DFT results

| Compound | Symmetry | Functional | Result |
|---|---|---|---|
| La6RuZn5 | Immm | DFT-r2SCAN | shear modulus 21.4 GPa; Young's modulus 56.9 GPa; Poisson ratio 0.33; density 6.80 g/cm³; hydrostatic bulk modulus 54.7 GPa; universal anisotropy index 0.40 |
| Rb2SrGeCl6 | P2_1/c | r2SCAN+rVV10 | quadrupole coupling size (Sr) 4.30 MHz; highest NQR line (Sr) 0.703 MHz; field gradient Vzz (Ge) 0.51 ×10²¹ V/m²; field gradient's asymmetry (Ge) 0.37; quadrupole coupling size (Ge) 2.43 MHz; highest NQR line (Ge) 0.400 MHz |